Q: What does LAK on r2SCAN geometries give for an O atom (bonded to 1 In, 1 Ga and 1 Zn; 2.65 Å from the defect) at an O vacancy holding two H (charge +2; as one H on metal and a hydroxyl; the missing O was bonded to 1 In, 1 Ga and 2 Zn; nearest metals Ga at 1.9 Å, Zn at 2.1 Å, Zn at 2.5 Å, In at 2.6 Å and Ga at 3.5 Å) in amorphous InGaZnO₄ cooled from the melt at 3 K/ps (remark: such values missed their lab check; a learned potential made the glass; includes a lasting rearrangement of the glass)?
A: The nuclear quadrupole coupling constant C_Q of ¹⁷O is 5.90 MHz.

Q: What does PBEsol ΔSCF on r2SCAN+rVV10 geometries give for a C atom (bonded to H and 2 C, and to Cu of the surface; one of 2 alike) of intact adsorbed MgCp2 on pristine Cu(111) (surface coverage 1.14 nm⁻²) (remark: not checked against measurements; partly dissociated, with a bond stretched by over 18%; at best metastable, as a reacted form is lower)?
A: The core-level C 1s binding-energy shift (relative to C bonded to H, 2 C and Mg in gaseous MgCp2, after adding the adsorbate-free surface's work function) is -1.33 eV.

Q: What does r2SCAN+rVV10 give for a pseudomorphic Zn overlayer on Cu(111) (1-monolayer film)?
A: The work function (WF) is 4.62 eV, the shortest distance between the first layer and substrate Cu atoms is 2.66 Å, the Bader charge per atom in the first layer is 0.05 e and the magnitude of the Hirshfeld spin moment per top-layer atom is 0.00 μB.

Task: estimate the DFT (r2SCAN) result for chromium substituting for nickel in nickel monosilicide in Pnma (remark: it's magnetic in only some functionals).
Answer: relaxation volume in a 192-site supercell 3.7 Å^3, nearest defect atom–Si distance 2.31 Å, displacement of the Cr defect atom from its site center 0.06 Å, QTAIM charge of the Cr defect atom 0.49 e and local magnetic moment of the Cr defect atom, positive when parallel to the cell's total moment 1.66 μB

Q: What does RPBE give for magnesium monoxide in Fm-3m (under [100] uniaxial tensile stress) (remark: past the first instability in r2SCAN)?
A: The true stress at 12.5% tensile strain is 11.8 GPa, the true stress at 15% tensile strain is 12.2 GPa, the true stress at 17.5% tensile strain is 12.3 GPa, the true stress at 20% tensile strain is 12.1 GPa and the true stress at 22.5% tensile strain is 11.8 GPa.

Task: estimate the one-shot HSE06 on r2SCAN+rVV10 orbitals and geometries result for a free-standing HfO₂ slab (parent phase: tetragonal P42/nmc, orientation: (001), cation layers: 6) (orientation given for a 3.6 × 3.6 × 5.2 Å bulk cell, top and bottom each with 1 × (O exchanged for 2 F) per 25 Å²) (remark: not checked against measurements; the film left that phase as it relaxed, and what it became depends on the search).
Answer: surface excess energy per unit area, averaged over the top and bottom surfaces and referenced to the crystal and free HF and H₂O at 0 K -0.321 J/m², E_rel w.r.t. bulk monoclinic P21/c, HF(g) and H₂O(g) at 0 K 70.5 meV per cation and ΔE per O → 2 F exchange vs. the bare slab (HF in, H₂O out, negative if favorable) -2.625 eV

Q: What does B2GP-PLYP-D3(BJ)//ωB97X-D3(BJ) give for the gas-phase dipolar dissociation e⁻ + RuCl₂(CO)₄ → RuCl₂(CO)₃⁻ + CO⁺ + e⁻ (remark: not checked against measurements)?
A: The 0 K thermochemical threshold energy is 12.34 eV.

Task: estimate the B3LYP-D4/C-PCM result for the first transition state in the aqueous cleavage of the Si-Si bond of SiH2(OH)-SiH2PH2 (a cluster model of phosphorus-doped silicon) by HF2⁻ (3 further explicit waters, etchant at 1 mol/L, associative path; at this point: Si-F forms and 2 H transfers).
Answer: Si–Si distance to the leaving group 2.345 Å, modulus of the imaginary frequency ω_i 149 cm-1, silicon–fluorine separation along the forming bond 2.259 Å and entering group–reaction centre–leaving group angle 76 degrees